MoCl5* → MoCl4* + Cl* on Mo(110) precovered with 3.6 C2H5/nm², 1.12 nm² of surface per periodic cell
functional: harmonic transition-state theory on r2SCAN+rVV10//rev-vdW-DF2
remark: the same calculation in rev-vdW-DF2 missed its lab check on clean surfaces' barriers; only an estimate, as no saddle converged; may be too fast, as any rise to the separated fragments isn't counted; further bonds break past the saddle
log10 of the reactive uptake coefficient at 300 °C, excluding site blocking by the layer: 0.0

reaction Ru(tmm)(CO)3* → Ru(CH2C(CH)CH2)(CO)3* + H* on Ru(0001) precovered with 7.5 H per nm², 1.59 nm² cell, tmm: trimethylenemethane
functional: harmonic transition-state theory on rev-vdW-DF2
remark: this method missed its lab check on clean surfaces' barriers; may be too fast, as any rise to the separated fragments isn't counted
log10 of the reactive uptake coefficient at 300 °C, excluding site blocking by the layer: 0.0